Computed values

tetragonal Cr1 Nb3 [P4/mmm, no. 123] by HSE06 -> formation energy 0.30 eV/atom
trigonal Ba3 Ca1 Ru2 Se9 [P-3m1, no. 164] by SCAN (remark: doubtful: it includes the strain energy of another functional's geometry) -> formation energy -1.07 eV/atom
orthorhombic ordered Hf0.75Ti0.25O2 [Cmmm, no. 65] by HSE06 (remark: doubtful: it includes the strain energy of another functional's geometry) -> formation energy -3.37 eV/atom
rhombohedral C3 Ge5 Nb1 Si7 [R3m, no. 160] by r2SCAN+SOC (remark: doubtful: it includes the strain energy of another functional's geometry) -> formation energy 0.31 eV/atom